Calculated properties

Calculations on Cu2ZnSiTe2S2 (#1) with DFT (r2SCAN) yield a bulk modulus of 69 GPa.
With Meep, on r²SCAN, we obtain for B2 CoGa (Pm-3m) a wire-grid extinction ratio at 193 nm of 28.3 dB and a wire-grid transmittance at 193 nm of 36 %.
With r²SCANh, we obtain for HoTiTaO6 (#14) a density of 7.83 g/cm³ and an energy above competing phases of -3 meV/atom.
Calculations on the CdSiSb2 (110) surface (#122) with r²SCAN+rVV10 yield an ionization potential of 4.93 eV.
Calculations on Zn2As2O7 (#12) with DFT (r2SCAN) yield a formation energy of -1.47 eV per atom.
Calculations on CsFe2As2 (I4/mmm) with DFT (r2SCAN) yield a bulk modulus of 35 GPa.
Calculations on orthorhombic CaHfO3 (#62) with QSGW yield a calculated band gap of 8.29 eV.
With DFT-PBEsol, we obtain for Zr3FeCo8 (R3m) a mean spin polarisation of a current that phonons alone scatter of 62 %, a largest spin polarisation along any direction of a current that phonons alone scatter of 75 %, a size of the mean spin polarisation of a current that phonons alone scatter of 62 % and a phonon-limited resistivity at 300 K along the best direction of 63.28 μΩ cm.